{"compound": "Sn₂ClF₃", "space_group": "P2₁/m", "method": "r2SCAN+rVV10", "computed minimum direct energy gap [eV]": 3.34, "computed band gap with SOC [eV]": 3.31}
{"compound": "TaNb2S6", "space_group": "C2/m", "method": "r2SCAN+rVV10", "Nb quadrupolar coupling constant C_Q (absolute value) [MHz]": 48.1, "max. NQR freq. (Nb) [MHz]": 7.98}